| crystal | space group | system | functional | remark | specific surface energy [J/m²] |
|---|---|---|---|---|---|
| La2RuFeSi4 | Amm2 | (010) surface, 6.3 Å film | r²SCAN | doubtful | 1.57 |
| InPd₇Sb₂ | I4/mmm, no. 139 | (100) face, 6.0 Å film | r²SCAN | - | 1.16 |
| KN₃ | R3̄m, no. 166 | (112̄0) face, 8.3 Å film | optB88-vdW | - | 0.28 |
| ZnCd₄SeTe₄ | Cm, no. 8 | (010) face, 4.5 Å film | r2SCAN+D4 | doubtful: it includes the strain energy of another functional's geometry | 0.31 |
| Pb2OF2 | P42/nmc | (100) surface, 12.3 Å film | LDA | doubtful: it includes the strain energy of another functional's geometry | 0.43 |
| Cd₆S₂Se₃Te | P31m, no. 157 | (101̄0) face, 12.9 Å film | TM | doubtful: it includes the strain energy of another functional's geometry | 0.36 |
| Ni₅Pd | P6̄2m, no. 189 | (101̄0) face, 15.1 Å film | HSE06 | doubtful: it includes the strain energy of another functional's geometry | 1.45 |
| Y₃Ca | P6₃/mmc, no. 194 | (101̄1) face, 8.5 Å film | r²SCAN | - | 0.96 |
| MoCoNi2 | Cmcm | (001) surface, 8.3 Å film | r²SCAN | - | 2.50 |
| Nb₂TiC | P6₃/mmc, no. 194 | (101̄0) face, 13.3 Å film | r²SCAN | - | 2.64 |
| TiSi₃C₄ | Cm, no. 8 | (010) face, 7.8 Å film | PBEsol | - | 2.27 |
| SnInI₃ | R3̄, no. 148 | (0001) face, 7.8 Å film | MACE-MPA-0 (machine-learned potential) | - | 0.07 |